Simulation summary

| formula | symmetry | system | theory | remark | ionization energy [eV] |
|---|---|---|---|---|---|
| KLi2Sb | - | (010)-oriented film, thickness: approx. 14 Å, indexing: ordered cell, substitution: Na for outermost Li | HSE06 | - | 2.2 |
| SnGeBi4Te8 | - | freestanding sheet | r2SCAN | - | 5.1 |
| HgPbO3 | R-3 | (11-20) surface, 11.6 Å film | HSE06 | - | 7.4 |
| Pb2SeTe | I41/amd | (100) surface, 6.3 Å film | HSE06 | - | 4.7 |
| MgCdI4 | P2/m, monoclinic | freestanding sheet, N = 2 layers | rev-vdW-DF2 | - | 6.4 |
| Pd2GeO6 | - | As replacing O (As_O) (next to 2 Ge and 1 Pd) in a sheet, 1 out of 30 | r2SCAN | doubtful | 7.2 |
| Zr2TiO6 | P42/mnm | (100) surface, 7.1 Å film | HISS+SOC | - | 9.3 |
| HfMnO4(010) slab | P2/c, monoclinic | 10.3 Å thin film | r2SCAN | not the ground state | 7.5 |
| CaInBr3 | - | (010)-oriented film, ~14 Å thick, outermost In replaced by Ag | HSE06 | - | 6.6 |
| Ge2SnF8 | C2/m | sheet, 2 layers | r²SCAN+rVV10 | - | 7.4 |
| Mg2HgZnSe4 | I-42m | (100) surface, 8.9 Å film | N12 | - | 5.3 |
| TiBr2 | C2/m | sheet, 4 layers | rVV10 | - | 4.5 |
| AcAt3 | - | (0001) film, about 12 Å thick, with Br for the outermost At | r2SCAN | - | 5.5 |
| Ag2CdGeSe3Te | Cm | (010) surface, 4.2 Å film | LDA | - | 5.7 |
| Ag2InGaSe2Te2 | C2 | (100) surface, 12.5 Å film | r²SCAN+D4 | - | 5.5 |
| Hg2Zn3Se3Te2 | Cm | (010) surface, 6.3 Å film | N12-SX | - | 5.6 |